Calculated properties

| compound | space group | theory | result |
|---|---|---|---|
| Zr4SiC2P | P-6m2 | PET-OMAD-S (machine-learned potential) | shear modulus (VRH average) 98.46 GPa; Hill-averaged Young's modulus 244.6 GPa; second-order elastic constant C11 253.1 GPa; second-order elastic constant C12 99.03 GPa; second-order elastic constant C13 107.8 GPa; second-order elastic constant C33 290.6 GPa |
| NbNi3 | P63/mmc | MACE-MPA-0 (machine-learned potential) | shear modulus (VRH average) 95.87 GPa; Hill-averaged Young's modulus 252.0 GPa; second-order elastic constant C11 366.4 GPa; second-order elastic constant C12 171.1 GPa; second-order elastic constant C13 150.5 GPa; second-order elastic constant C33 356.1 GPa |
| Ba3PCl3 | Pm-3m | PET-OMAD-S (machine-learned potential) | shear modulus (VRH average) 17.73 GPa; Hill-averaged Young's modulus 44.56 GPa; second-order elastic constant C11 75.91 GPa; second-order elastic constant C12 7.88 GPa; second-order elastic constant C44 11.10 GPa; Poisson's ratio (Hill) 0.257 |
| Ga2Te5 | I4/m | r2SCAN | shear modulus (VRH average) 17.89 GPa; Hill-averaged Young's modulus 40.75 GPa; second-order elastic constant C11 41.59 GPa; second-order elastic constant C12 -3.34 GPa; second-order elastic constant C13 9.44 GPa; second-order elastic constant C33 65.17 GPa |
| calcium magnesium silver selenide CaMgAg4Se8 | I-4 | HSE06 | shear modulus (VRH average) 11.89 GPa; Hill-averaged Young's modulus 32.81 GPa; highest Γ-point phonon frequency of the simulation cell 241.8 cm⁻¹; Poisson's ratio (Hill) 0.379; aggregate compressional wave velocity VP 3.290 km/s; vt (polycrystal) 1.450 km/s |
| LaFeCo2 intermetallic | R-3m | SevenNet-0 (machine-learned potential) | shear modulus (VRH average) 24.52 GPa; Hill-averaged Young's modulus 66.11 GPa; second-order elastic constant C11 153.6 GPa; second-order elastic constant C12 70.41 GPa; second-order elastic constant C13 33.33 GPa; second-order elastic constant C33 99.90 GPa |
| LiMgSeCl | R3m | PBEsol | shear modulus (VRH average) 10.24 GPa; Hill-averaged Young's modulus 27.70 GPa; second-order elastic constant C11 53.88 GPa; second-order elastic constant C12 27.97 GPa; second-order elastic constant C13 19.44 GPa |
| Ti6In2N | Fm-3m | PET-OMAD-S (machine-learned potential) | shear modulus (VRH average) 49.23 GPa; Hill-averaged Young's modulus 130.6 GPa; second-order elastic constant C11 165.9 GPa; second-order elastic constant C12 105.5 GPa; second-order elastic constant C44 68.27 GPa; Poisson's ratio (Hill) 0.327 |
| Ta3W2Ru intermetallic | P4/mmm | SevenNet-l3i5 (machine-learned potential) | shear modulus (VRH average) 46.75 GPa; Hill-averaged Young's modulus 131.6 GPa; second-order elastic constant C11 279.4 GPa; second-order elastic constant C12 218.2 GPa; second-order elastic constant C13 212.7 GPa; second-order elastic constant C33 278.3 GPa |
| TiPtCu2 intermetallic | I4/mmm | PET-OMAD-S (machine-learned potential) | shear modulus (VRH average) 61.46 GPa; Hill-averaged Young's modulus 164.8 GPa; second-order elastic constant C11 245.2 GPa; second-order elastic constant C12 170.7 GPa; second-order elastic constant C13 135.4 GPa; second-order elastic constant C33 204.4 GPa |
| Sc4LiCu intermetallic | Cmmm | PET-OMat-S (machine-learned potential) | shear modulus (VRH average) 26.58 GPa; Hill-averaged Young's modulus 68.46 GPa; Poisson's ratio (Hill) 0.288; aggregate compressional wave velocity VP 5.136 km/s; vt (polycrystal) 2.804 km/s; Debye temperature derived from elastic moduli 340.2 K |
| MgPbP2O8 | C2/m | PET-OMAD-S (machine-learned potential) | shear modulus (VRH average) 49.33 GPa; Hill-averaged Young's modulus 120.5 GPa; Poisson's ratio (Hill) 0.221; aggregate compressional wave velocity VP 5.344 km/s; vt (polycrystal) 3.199 km/s; Debye temperature derived from elastic moduli 459.1 K |
| PbMg2ZnSeTe3 | Amm2 | PET-MAD-S 1.6 (machine-learned potential) | shear modulus (VRH average) 21.53 GPa; Hill-averaged Young's modulus 55.23 GPa; Poisson's ratio (Hill) 0.283; aggregate compressional wave velocity VP 3.434 km/s; vt (polycrystal) 1.890 km/s; Debye temperature derived from elastic moduli 209.2 K |
| strontium titanium hafnium oxide Sr3Ti2HfO9 | P-3m1 | MACE-MPA-0 (machine-learned potential) | shear modulus (VRH average) 100.7 GPa; Hill-averaged Young's modulus 251.6 GPa; second-order elastic constant C11 303.2 GPa; second-order elastic constant C12 102.1 GPa; second-order elastic constant C13 103.2 GPa; second-order elastic constant C33 281.7 GPa |
| LuCuGe | P63mc | PET-MAD-S 1.6 (machine-learned potential) | shear modulus (VRH average) 50.21 GPa; Hill-averaged Young's modulus 127.7 GPa; second-order elastic constant C11 189.2 GPa; second-order elastic constant C12 69.34 GPa; second-order elastic constant C13 74.90 GPa; second-order elastic constant C33 87.88 GPa |
| Cu2CaGeS2Te2 | Fmm2 | SevenNet-l3i5 (machine-learned potential) | shear modulus (VRH average) 15.55 GPa; Hill-averaged Young's modulus 41.81 GPa; Poisson's ratio (Hill) 0.344; aggregate compressional wave velocity VP 3.753 km/s; vt (polycrystal) 1.830 km/s; Debye temperature derived from elastic moduli 209.4 K |
| CoAuNi intermetallic | I4mm | EAM (force field) | shear modulus (VRH average) 38.16 GPa; Hill-averaged Young's modulus 105.6 GPa; second-order elastic constant C11 207.1 GPa; second-order elastic constant C12 113.9 GPa; second-order elastic constant C13 144.4 GPa; second-order elastic constant C33 151.6 GPa |
| CaPd2Sn intermetallic | R-3m | PET-MAD-S 1.6 (machine-learned potential) | shear modulus (VRH average) 29.19 GPa; Hill-averaged Young's modulus 74.96 GPa; second-order elastic constant C11 151.0 GPa; second-order elastic constant C12 65.49 GPa; second-order elastic constant C13 29.46 GPa; second-order elastic constant C33 54.52 GPa |
| CaMgAl2 intermetallic | Fm-3m | SevenNet-l3i5 (machine-learned potential) | shear modulus (VRH average) 18.98 GPa; Hill-averaged Young's modulus 49.97 GPa; second-order elastic constant C11 55.43 GPa; second-order elastic constant C12 40.35 GPa; second-order elastic constant C44 34.57 GPa; Poisson's ratio (Hill) 0.316 |
| Y2SbTe | R3m | PET-MAD-S 1.6 (machine-learned potential) | shear modulus (VRH average) 31.69 GPa; Hill-averaged Young's modulus 80.50 GPa; second-order elastic constant C11 93.64 GPa; second-order elastic constant C12 33.75 GPa; second-order elastic constant C13 42.81 GPa; second-order elastic constant C33 101.4 GPa |
| Pt3S4Se2 | P3m1 | rVV10 | shear modulus (VRH average) 33.50 GPa; Hill-averaged Young's modulus 82.87 GPa; second-order elastic constant C11 178.6 GPa; second-order elastic constant C12 55.77 GPa; second-order elastic constant C13 31.80 GPa; second-order elastic constant C33 34.95 GPa |
| Cs5RbCl2Br4 | C2/m | PBEsol | shear modulus (VRH average) 6.11 GPa; Hill-averaged Young's modulus 15.90 GPa; highest Γ-point phonon frequency of the simulation cell 117.1 cm⁻¹; energy of mixing ΔE_mix (reference states: Cs3ClBr2 and Rb3ClBr2, both in space group Immm) 2.823 meV atom⁻¹; Poisson's ratio (Hill) 0.300; aggregate compressional wave velocity VP 2.436 km/s |
| CdZn3Se3Te | P3m1 | SevenNet-0 (machine-learned potential) | shear modulus (VRH average) 10.65 GPa; Hill-averaged Young's modulus 29.71 GPa; second-order elastic constant C11 63.15 GPa; second-order elastic constant C12 37.96 GPa; second-order elastic constant C13 33.33 GPa; second-order elastic constant C33 90.20 GPa |
| lanthanum yttrium thallium sulfide LaYTl2S4 | P2/m | MACE-MPA-0 (machine-learned potential) | shear modulus (VRH average) 21.95 GPa; Hill-averaged Young's modulus 55.45 GPa; Poisson's ratio (Hill) 0.263; aggregate compressional wave velocity VP 3.488 km/s; vt (polycrystal) 1.978 km/s; Debye temperature derived from elastic moduli 214.9 K |